Simulation summary

HSE predicts that a (010) slab of Al1 Ca2 Si1 (No. 38) (15.5 Å thick) (remark: doubtful: it includes the strain energy of another functional's geometry) has a γ<sub>surf</sub> of 0.94 J m⁻².

HSE gives Cu2 Mg1 Sc1 (No. 225) an electronic density of states near the Fermi level (within about 0.4 eV) of 0.537 states/eV per atom.

GGA-PBEsol predicts that a (010) slab of O4 Si1 Ti1 (No. 65) (6.3 Å thick) has an electron affinity χ of 6.37 eV.

DFT-LDA gives a (11-20) slab of Ag1 Cu1 Sr1 (No. 187) (6.7 Å thick) (remark: doubtful: it includes the strain energy of another functional's geometry) a γ<sub>surf</sub> of 1.08 J m⁻².

HSE predicts that Pt2NiAl4 (R-3m) has an electronic density of states near the Fermi level (within about 0.2 eV) of 0.335 states/eV per atom.

HISS predicts that a (010) slab of Pb1 Sr2 (No. 62) (10.9 Å thick) (remark: doubtful: it includes the strain energy of another functional's geometry) has a γ<sub>surf</sub> of 0.62 J m⁻².

vdW-DF-C09 predicts that the (110) surface of Ba4P2O (Cmce) (13.0 Å film) (remark: doubtful: it includes the strain energy of another functional's geometry) has a γ<sub>surf</sub> of 0.85 J m⁻².

PBEsol+DMFT gives a (010) slab of Co5 Ni6 Pd1 (No. 65) (5.2 Å thick) a largest paramagnetic-state d-shell local moment at long times of 1.885 μ_B and a maximum instantaneous local moment of a d shell of 1.963 μ_B.

GGA-PBEsol predicts that S1 Se5 Sn5 (No. 12) has a ΔE<sub>f</sub> of -0.40 eV per atom.

r²SCAN predicts that a (010) slab of Mg1 P1 Pd3 (No. 11) (7.8 Å thick) has an avg. NN distance r<sub>NN</sub> of 2.377 Å, a vertical distance between the film's topmost and bottommost nuclei of 6.218 Å and a min. internuclear distance of 2.278 Å.

r²SCAN predicts that Fe2 Ga3 Ir4 Pd2 Ti4 Zn1 (No. 42) has a ΔE<sub>f</sub> of -0.67 eV per atom.

r²SCAN predicts that the (001) surface of CsYbI3 (Pnma) (8.3 Å film) has an avg. NN distance r<sub>NN</sub> of 3.182 Å, a vertical distance between the film's topmost and bottommost nuclei of 7.590 Å and a min. internuclear distance of 2.976 Å.